Computed values

We ran DFT-r2SCAN on YAuSb2 (space group P4/nmm) and found that its net moment is 0.00 μB per atom.
When BeZn2P2 (space group P42/nmc) is calculated with r²SCAN+rVV10, the density is 4.19 g/cm³, the energy above competing phases is 74 meV/atom and the cohesive energy is 3.08 eV/atom.
When the cesium rubidium indium chloride Cs₂RbInCl₆ (space group #225) is calculated with r²SCAN+rVV10, the shear modulus is 7 GPa and the Young's modulus is 18 GPa.
We ran r²SCAN+rVV10 on K4BaS3 (space group P63/mmc) and found that its density is 2.50 g/cm³, its energy above competing phases is 88 meV/atom and its cohesive energy is 3.37 eV/atom.
We ran DFT-r2SCAN on intermetallic TaOsIr (space group #194) and found that its density is 20.34 g/cm³, its cohesive energy is 8.16 eV/atom and its states at Fermi level is 0.72 per eV per atom.
When KMgBi (space group P4/nmm) is calculated with DFT-r2SCAN, the electronic permittivity by r2SCAN is 7.92.
We ran G0W0 with the Bethe-Salpeter equation (from r²SCAN) on melilite-type Ca₂BeSi₂O₇ (remark: estimated for the indirect exciton, with the direct one at 7.78 eV) and found that its calculated optical gap by G0W0 and the Bethe-Salpeter equation is 7.49 eV.
We ran r²SCAN+rVV10 on the lithium strontium gold phosphide LiSr₂AuP₂ (space group #51) and found that its volume is 22.3 Å³ per atom.